First-principles data

zinc blende SiGe | GFN1-xTB (tight binding) | calculated minimum direct energy gap 1.857 eV